Simulation summary

Formula & Symmetry & Case & Method & Theoretical band gap [eV] \\
\hline
CdZnSi2As4 & I-4 & +2% biaxial strain in the (100) plane & TASK & 1.77 \\
TaAl$_2$ & No. 191 & lattice parameters set to ZrAl$_2$ values & HSE06 & 0.00 \\
SrGa$_2$Se$_2$Te$_2$ & No. 66 & - & HISS & 2.16 \\
Y2Se3 & Fddd & - & DD-RSH-CAM & 2.58 \\
MgAu$_3$B & No. 221 & - & HSE06 & 0.00 \\
AgZnGaSe$_3$ & No. 8 & - & HSE06 & 1.10 \\
rhombohedral Ni$_3$C & - & +2% equibiaxial strain in (10-10) & r2SCAN & 0.00 \\
Y$_2$ZrN$_3$ & No. 164 & - & HSE06 & 0.00 \\